Computed values

## amorphous indium zinc oxide (In:Zn = 2:1 in atomic ratio) with interstitial chlorine, site hosting it as a chloride ion at q = -1, Cl bound to two Zn (2.32, 2.35 Å) and one In (2.60 Å), Fermi energy at the conduction band edge, ½Cl₂ reference
HSE06 (relaxed in HSE06) results
remark: a learned potential made the glass; not checked against measurements; one site in one model; includes a lasting rearrangement of the glass
energy of formation for charge state -1: -0.33 eV

## amorphous In-Ga-Zn oxide (In:Ga:Zn = 2:3:1), O atom (bonded to 3 Ga; 2.64 Å from the defect) at an O vacancy with one H 3.0 Å away (charge -1; as H on metal; the missing O was bonded to 2 Ga and 1 Zn; the metals nearest to the vacant site are Zn at 1.8 Å, In at 2.0 Å, In at 2.5 Å, Ga at 3.3 Å and Ga at 3.5 Å)
LAK on r2SCAN geometries results
remark: such values missed their lab check; a learned potential made the glass; metals trap two of the electrons, and in HSE06 such forms are almost never as stable as charge +1; includes a lasting rearrangement of the glass
¹⁷O quadrupole coupling C_Q (eQV_zz/h): 5.76 MHz

## SiO2 on Si0.75Ge0.25(001) strained to Si, Si dangling bond (backed by two Si and one Ge, a model of the Pb1 centre) with added OH (charge 0; 0.2 Å into the amorphous SiO2 from the interface; nearest its centre are O at 0.5 Å, H at 1.0 Å and Si at 1.3 Å) in a stack
PBEsol on HSE06 geometries results
remark: atoms' shifts narrowly missed their lab check; one small model of the interface; the alloy is an ordered stand-in
defect-induced initial-state ΔE_B(Si 2p) for one atom at a distance of 1.3 Å from the defect center: 0.54 eV
defect-induced initial-state ΔE_B(O 1s) for one atom at a distance of 2.5 Å from the defect center: 0.42 eV
defect-induced initial-state ΔE_B(Si 2p) for one atom at a distance of 2.9 Å from the defect center: -0.11 eV
defect-induced initial-state ΔE_B(Si 2p) for one atom at a distance of 3.0 Å from the defect center: -0.06 eV
defect-induced initial-state ΔE_B(O 1s) for one atom at a distance of 3.0 Å from the defect center: 0.00 eV
defect-induced initial-state ΔE_B(O 1s) for one atom at a distance of 3.1 Å from the defect center: -0.10 eV

## alpha-quartz silicon dioxide, lithium interstitial neighboring zirconium substituting for silicon, charge 0, spin 1/2, about C2 symmetry, nucleus: O with 2 Si at 1.62 Å, 3.51 Å from the atom with the most spin, mean of 2 alike
PBEsol on HSE06 geometries results
isotropic ¹⁷O hyperfine constant A_iso: -5.91 MHz
axial component of the ¹⁷O hyperfine tensor, (A∥ − A_iso)/2: -0.42 MHz
eQV_zz/h at the ¹⁷O nucleus: -5.19 MHz
Voronoi spin population of the atom: 0.008 electrons